{"compound": "a single Mo adatom at a close-packed step, with In in every second site of its edge, of Mo(110)", "method": "r2SCAN+rVV10", "remark": "the adatom is metastable, as it's lower once it enters or rearranges the surface; the slab's magnetism may be an artefact; the added element's arrangement is assumed", "distance to the nearest Mo atom (at the step's foot) [Å]": 2.37, "Bader charge (at the step's foot) [e]": -0.10, "magnitude of its Hirshfeld spin moment (at the step's foot) [μB]": 0.01}
{"compound": "a single Ru adatom on one layer of pseudomorphic Mo on W(110)", "method": "r2SCAN+rVV10", "remark": "the added element's arrangement is assumed", "distance to the nearest Mo atom (at its lowest site) [Å]": 2.37, "height above the clean surface's outermost atom (at its lowest site) [Å]": 1.79, "Bader charge (at its lowest site) [e]": -0.63, "magnitude of its Hirshfeld spin moment (at its lowest site) [μB]": 0.00}